DFT results

crystal & space group & case & method & remark & result & measured \\
\hline
Ca$_2$Zn$_2$Br & P6$_3$/mmc, #194 & - & r2SCAN+rVV10 & - & spin polarization of the current (negative for minority spin) 0.0 %; rms group velocity of electrons at the Fermi energy 5.76 10⁵ m/s; ħω_p (minimum over directions) 0.53 eV; resistivity × mean free path (ρλ) 23.1 10⁻¹⁶ Ω m²; resistivity–mean free path product along the most favorable axis 15.7 10⁻¹⁶ Ω m²; product of bulk resistivity and mean free path along the least favourable axis 486.5 10⁻¹⁶ Ω m² & - \\
Sr$_4$Ga$_3$Al$_3$O$_{13}$ & P$\bar{4}$3n, #218 & - & r2SCAN & - & ion-clamped dielectric constant 2.70; frequency of the lowest-lying optic mode at the zone centre -24 1/cm; max. Gamma-point phonon frequency (incl. LO/TO splitting) 879 1/cm & - \\
ilmenite CdSnO$_3$ & R$\bar{3}$, #148 & - & HSE06 & - & calculated minimum direct band gap 2.91 eV; crystal density 7.14 g/cm^3; E$_{hull}$ (compound itself excluded from the hull) 5 meV/atom & band gap 3.07 eV (ilmenite); CdSnO3 (perovskite type, Pnma): density 7.615 g/cm³ (X-ray cell volume) \\
Cu$_3$Tl$_2$Al$_8$Pb$_2$ & I4/mmm, #139 & - & r2SCAN with the coupling to phonons & - & electronic specific heat coefficient γ calculated with r2SCAN 19.70 mJ/(mol K²) & - \\
Li$_2$PtSi & P6$_3$/mmc, #194 & - & r2SCAN, for the best-conducting or the mean polarisation & above a zero of ε1 at 4.55 eV that is too damped to count & lowest plasmon excitation energy (polarization-averaged or polarized along the best-conducting direction) 9.71 eV & - \\
SrCu$_2$GeSb & P4/nmm, #129 & wavelength: 532, thickness: 10 & PBEsol & - & b* (yellowness/blueness) -2; C*$_{ab}$ 4; integrated solar absorptance A$_{sol}$ of an optically flat surface 44 %; daylight transmittance at a film thickness of 10 nm 38 %; spectral width of the hyperbolic region 0.00 eV; reflectance difference between polarizations at 532 nm 12 points & - \\
Zn2PdO3 & P42/mmc & - & r2SCAN & - & calculated band gap E$_g$ 0.71 eV & - \\
TlGa$_2$VSe$_6$ & P1, #1 & - & r2SCAN, of the electrons alone & - & optical anisotropy Δn 0.276; optical index n 3.013 & - \\